{"compound": "Al(N(CH3)2)(Me-amd)* → Al(Me-amd)* + N(CH3)2* on the Al/Rh-terminated RhAl(110) surface", "system": "Me-amd: N,N'-dimethylacetamidinate", "method": "rev-vdW-DF2", "remark": "this method puts whole depositions too far uphill", "reaction energy for separately adsorbed reactants and products [eV]": 0.42}
{"compound": "CoSi2", "space_group": "Fm-3m", "system": "cleavage on the (111) plane, fluorite-type structure, cut between atomic planes 1.53 Å apart, with Si outermost on both sides", "method": "r²SCAN", "broken-bond density [per nm²]": 40.9, "longitudinal modulus along the plane normal [GPa]": 336}
{"compound": "180° (11-20) domain wall in the R3c phase of LiNbO3", "system": "Y-oriented 180° wall, strained biaxially by +2% normal to the polar axis", "method": "GGA-PBEsol", "domain wall width 2ξ from a tanh fit [Å]": 2.6}
{"compound": "substitutional Sn at the Al site 4.2 Å below the Al/Ni-terminated NiAl(110) surface", "method": "r²SCAN+rVV10 on rescaled rev-vdW-DF2 geometries", "remark": "the same calculation in rev-vdW-DF2 missed its lab check on pure metals", "impurity formation energy E_form for Sn in place of Al, relative to the elemental solids α-Sn and Al [eV]": 1.69}
{"compound": "Si(111) whose top-layer Si atoms each carry one H", "system": "etch step (*Si)GeH2F → *SiH + GeHF(g) (GeHF leaving), surface unit cell of 1.15 nm²", "method": "rev-vdW-DF2//r²SCAN+rVV10", "remark": "r2SCAN+rVV10 missed its lab check on barriers; a higher saddle may lie on the way; other bonds change too; the products lie above the transition state; the saddle covers only a later part of the step", "activation energy barrier [eV]": 0.93, "overall energy barrier, desorption included (largest energy rise from any state to any later state) [eV]": 1.33}
{"compound": "α-cristobalite SiO2(101) surface with 4.9 single silanols/nm²", "system": "etch step (*O)3Si(CH3) + HF(g) → (*O)2SiF(CH3) + *OH (HF breaking the Si-O back bond), 1.63 nm² supercell", "method": "r²SCAN+rVV10", "remark": "charges from the smooth valence density", "net atomic charge of the reacting Si in the TS from Bader analysis [e]": 3.12, "net atomic charge of the reacting O in the TS from Bader analysis [e]": -1.55, "net atomic charge of the reacting F in the TS from Bader analysis [e]": -0.82, "net atomic charge of the reacting H in the TS from Bader analysis [e]": 0.70}
{"compound": "monoclinic HfO2", "space_group": "P21/c", "system": "vacancy-In pair (VO–InHf), charge -2, spin 1/2, on the O site with 3 Hf at a mean 2.08 Å, about C1 symmetry, nucleus: Hf with 7 O at 2.04 to 2.26 Å, 5.8 Å from the atom with the most spin", "method": "r²SCAN on HSE06 geometries", "net spin within the atom's Voronoi cell [electrons]": 0.009}
{"compound": "gaseous LaCl(NHMe)", "system": "name: chloro(methylamido)lanthanum", "method": "ωB97M-V//ωB97X-D3(BJ)", "remark": "not checked against measurements", "adiabatic electron affinity [eV]": 0.92}
{"compound": "α-AlF3", "system": "interstitial Ni (Ni_i)", "method": "HSE", "remark": "a lower state may be missing; this method missed its lab check on levels", "ZPL (e⁻ capture at q = +2) [eV]": 5.63, "dFC (electron capture, initial charge state +2) [eV]": 2.00, "mean phonon energy Eph for capture of an electron by the +2 charge state [meV]": 60, "Huang–Rhys factor (lower bound) for electron capture in the +2 charge state": 33.1, "classical ΔEb for nonradiative electron capture at charge +2 [eV]": 1.64, "PL peak position for radiative electron capture by the +2 charge state [eV]": 3.62}
{"compound": "iPrOH adsorbed on bare Ir(111)", "system": "intact molecule, surface coverage 0.98 nm^-2", "method": "vdW-DF2", "remark": "the same calculation in r2SCAN+rVV10 missed its lab check", "Ead (negative values indicate attraction to the surface) [eV]": -0.60}
{"compound": "silicon dangling bond with two Si neighbors and one O neighbor, near the interface between Si(001) and SiO2", "system": "1.3 Å on the silicon side of interface no. 1", "method": "HSE", "remark": "one site in one model; this method failed its lab check", "effective correlation energy U (negative for negative-U behavior), charge state 0 [eV]": 0.94}
{"compound": "layered hexagonal (held flat) GaN with Sc on 33.3% of the cation sites, with the dopants filling adjacent basal planes in turn", "system": "stress-free, Ga32Sc16N48 cell", "method": "HSE06 on r²SCAN+rVV10 geometries", "remark": "not checked against measurements", "energy difference from the wurtzite phase, E − E_wurtzite [meV per formula unit]": 236.1}
{"compound": "the reaction CH2C(CH2)NH2* → CH2C(CH)NH2* + H* on Mo/N-terminated β-Mo2N(001)", "method": "r²SCAN+rVV10//rev-vdW-DF2", "remark": "not checked against measurements; the program warned about an electronic state", "reaction energy for separately adsorbed reactants and products [eV]": -0.20}
{"compound": "Be-substituted wurtzite AlN, 12.5% on cation sites, with 4.17% of N sites vacant to compensate", "system": "unstressed single-domain crystal, disorder represented by a single Al42Be6N46 quasirandom cell", "method": "r²SCAN+rVV10", "remark": "not checked against measurements", "e33 [C/m2]": 1.44, "e31 [C/m2]": -0.56, "e15 [C/m2]": -0.27, "e31,f [C/m2]": -0.99}
{"compound": "the gas-phase dissociative ionization e⁻ + SiEt(NMe2)2 → SiEt(NMe2) + NMe2⁺ + 2 e⁻", "method": "PBE0-D3(BJ)//ωB97X-D3(BJ)", "remark": "not checked against measurements; a ground state's spin is unsure; the ion is taken intact, though it has a lower isomer", "0 K thermochemical threshold energy [eV]": 10.98}
{"compound": "beta-SiC", "system": "Zr atom occupying a C lattice site (ZrC), uncharged defect, zirconium relaxed away from the ideal site, effectively an interstitial with an adjacent vacancy", "method": "r²SCAN", "Zr off-centering distance d_off [Å]": 1.01}
{"compound": "low-density non-crystalline InGaZnO4 (mass density 5.24 g/cm³)", "system": "O atom (neighbours Zn at 1.98 Å (which has 4 O), Zn at 2.04 Å (4 O), In at 2.16 Å (4 O), In at 2.17 Å (5 O); 3.47 Å from the defect) at an O vacancy holding one H (charge -1; as H on metal; the missing O was bonded to 1 In, 1 Ga and 1 Zn; nearest metals Ga at 1.7 Å, Zn at 1.9 Å, Zn at 2.9 Å, In at 3.2 Å and In at 3.6 Å)", "method": "HSE06 on r²SCAN geometries", "remark": "such values missed their lab check; a learned potential made the glass; it may ionize in a larger cell; metals trap two of the electrons, and in HSE06 such forms are almost never as stable as charge +1", "¹⁷O NMR quadrupolar coupling parameter C_Q [MHz]": 2.69, "EFG asymmetry parameter η": 0.65}
{"compound": "Si-substituted Pca2₁ HfO2, 3.12% of cation sites", "system": "cell relaxed to zero stress, single Hf31SiO64 SQS, all units switched together through Pbcm, oxygen penetrating the cation planes", "method": "r²SCAN+rVV10", "remark": "this method missed its lab check; real films switch at far lower fields", "intrinsic coercive field from the maximum slope of the switching path, forward [MV/cm]": 19.8, "Ec,int from the path's maximum slope, backward direction [MV/cm]": 19.7}
{"compound": "gas-phase dissociation ScCl3(NCMe)⁺ → ScCl3⁺ + MeCN", "system": "NCMe: acetonitrile", "method": "ωB97M-V//ωB97X-D3(BJ)", "remark": "not checked against measurements", "0 K dissociation energy [eV]": 2.53}
{"compound": "isolated system of one neutral aluminum atom and one neutral hafnium atom", "system": "unrestricted formalism, lowest electronic state obtained", "method": "scalar-relativistic LDA", "remark": "unlike r2SCAN's", "2M_S at R = 0.6 Å": 1, "2M_S at R = 1.1 Å": 1, "2M_S at R = 2.2 Å": 1}
{"compound": "Ge-doped polar orthorhombic (Pca2_1) ZrO2 with Ge on 3.12% of the cation sites and uncompensated vacancies on 1.56% of the O sites", "system": "cell relaxed to zero stress, single Zr31GeO63 SQS, all units switched together through Pbcm, oxygen penetrating the cation planes", "method": "HSE06 on r²SCAN+rVV10 geometries", "computed energy band gap (at the transition state) [eV]": 3.8}
{"compound": "isolated system of one neutral lithium atom and one neutral oxygen atom", "system": "lowest-lying state found, measured from the free-atom dissociation limit", "method": "scalar-relativistic r²SCAN", "remark": "not checked against measurements", "potential energy of interaction with the atoms 0.05 Å apart [eV]": 5099.0, "potential energy of interaction with the atoms 0.07 Å apart [eV]": 3283.9, "potential energy of interaction with the atoms 0.1 Å apart [eV]": 1995.5, "potential energy of interaction with the atoms 0.125 Å apart [eV]": 1426.5, "potential energy of interaction with the atoms 0.15 Å apart [eV]": 1062.0, "potential energy of interaction with the atoms 0.2 Å apart [eV]": 630.9}
{"compound": "amorphous In-Ga-Zn oxide (In:Ga:Zn = 5:1:6)", "system": "In atom (neighbours O at 2.03, 2.13, 2.22 and 2.24 Å; H at 1.85 Å; nearest metal Ga at 2.85 Å; 1.85 Å from the defect) at an O vacancy holding one H (charge -1; as H on metal; the missing O was bonded to 1 In, 1 Ga and 2 Zn; nearest metals Zn at 2.0 Å, In at 2.1 Å, Zn at 2.3 Å, Ga at 2.4 Å and Zn at 2.9 Å)", "method": "HSE06 on r²SCAN geometries", "remark": "such values missed their lab check, which had only other elements; a learned potential made the glass; it may ionize in a larger cell; metals trap two of the electrons, and in HSE06 such forms are almost never as stable as charge +1", "nuclear quadrupole interaction constant C_Q(¹¹⁵In) [MHz]": 130, "EFG asymmetry parameter η": 0.53}
{"compound": "CHCHCH adspecies on the Si-terminated (011) surface of PtSi (cell axes b < a < c)", "method": "rev-vdW-DF2", "net Bader charge of the adsorbate [e]": -1.38, "adsorption-induced work function change at a coverage of one adsorbate per 1.58 nm² [eV]": -0.29, "maximum harmonic vibrational wavenumber of the adsorbate [cm^-1]": 3080}